Calculations on calcium iodide (CaI$_{2}$) in P-3m1 with vdW-DF3-opt2 yield a mean atomic volume of 39.3 A^3/atom. With HSE06, we obtain for Li9SbAs2 in Immm a mean atomic volume of 15.2 A^3/atom. Calculations on L12 Mn3Rh in Pm-3m with PBE yield a heat of formation of -0.09 eV/atom. Calculations on magnesium hydroxide (Mg(OH)$_{2}$) in C2 with r²SCAN+rVV10 yield a computed minimum direct band gap of 4.98 eV. With derived from the RPA on formation and cohesion (on PBEsol's orbitals), we obtain for Li2Sr2BN3 in R-3m a RPA formation energy per N atom of -2.22 eV. With r²SCAN with independent particles and G0W0's gap, at 589 nm, we obtain for tribarium silicate (Ba$_{3}$SiO$_{5}$) in I4/mcm (gap: G0W0, wavelength: 589, thickness: 500) an index of refraction at λ = 589 nm (if hν is below the direct bandgap) of 1.83 and a double refraction at 589 nm (if that is longer than the direct-gap wavelength) of 0.009. With r²SCAN, we obtain for V$_{3}$NF$_{5}$ in Pmn2$_{1}$ a formation energy ΔE$_{cp}$ relative to the most competing phases of 86 meV/atom. Calculations on Rb$_{3}$SbO$_{2}$Cl$_{4}$ in P4/mbm with r²SCAN+rVV10 yield a magnetic moment of 0.00 Bohr magnetons per atom.